{"compound": "interstitial H near the interface of SiO2 on Si(001) under 1.5% biaxial compression", "system": "5.7 Å into the amorphous SiO2 from interface 1, bonded to 1 O at charge +1, bonded to 1 Si at charge -1", "method": "HSE06", "remark": "one site in one model; this method missed its lab check", "E(+1/-1) − E_V, with E_V of Si [eV]": 0.91, "E_CBM(Si) − ε(+1/-1) [eV]": 0.03, "(+1/-1) charge transition level above the VBM of amorphous SiO2 [eV]": 4.77, "separation between the amorphous SiO2 conduction-band edge and the +1/-1 trap level, E_C − E_t [eV]": 2.70}